| Formula | Symmetry | Method | Result |
|---|---|---|---|
| KNa2As | Fm-3m | r2SCAN | density 2.70 g cm⁻³; E_hull (compound itself excluded from the hull) 19 meV/atom; cohesive energy 1.98 eV atom⁻¹ |
| BiPtS | Imma | r2SCAN | spectral bandwidth of optical hyperbolicity 0.00 eV; metric chroma (C*) 3; CIELAB L* 76; color coordinate a* 3; CIELAB b* 1; lowest principal plasma energy 4.99 eV |
| PbBrF | P4/nmm | r2SCAN+rVV10 | formation energy per atom -1.9 eV atom⁻¹ |
| tetragonal BaNi2Ge2 | I4/mmm, tetragonal | r2SCAN | spin polarization of the current (negative for minority spin) 0.0 %; ħω_p (minimum over directions) 3.21 eV; highest Drude plasma frequency along any direction 5.11 eV; resistivity–MFP product 13.8 10⁻¹⁶ Ω m²; ρλ figure of merit along the optimum axis 10.8 10⁻¹⁶ Ω m²; ρλ along the worst axis 30.5 10⁻¹⁶ Ω m² |